Formula & Symmetry & System & Functional & Result & expt. \\
\hline
MnPd4Cu3 & P4/mmm & - & PET-OMat-S (machine-learned potential) & average volume per atom 13.9 Å³/atom & - \\
MgAgHf$_2$Zr$_2$Pd$_2$ & P4mm, no. 99 & (1,1) superlattice & PET-MAD-S 1.6 (machine-learned potential) & formation energy per atom -0.38 eV atom⁻¹ & - \\
ordered Sc$_{0.5}$In$_{0.5}$N & P$\bar{4}$2$_1$m, no. 113 & (2,2) superlattice & GAM & m$_e$* 0.41 m0 & - \\
Ir$_2$Rh$_4$Al$_3$Ga$_3$ & Pmmm, no. 47 & (2,2) superlattice & PBEsol & formation energy per atom -0.82 eV atom⁻¹ & - \\
CoNiInSb & Pmn2$_1$, no. 31 & - & vdW-DF-C09 & formation energy per atom 0.02 eV atom⁻¹ & - \\
scheelite calcium tungstate & - & - & r2SCAN & formation energy per atom -2.87 eV atom⁻¹ & formation enthalpy -392.5 kcal/mol (298 K) \\
HfV$_2$As & Cmcm, no. 63 & - & PET-MAD-S 1.6 (machine-learned potential) & incompressibility 151 GPa & - \\
TaNbAu$_6$Zn$_4$ & P4/mmm, no. 123 & (2,2) superlattice & PBEsol & density of states within about 0.4 eV of the Fermi energy 0.407 states/eV per atom & - \\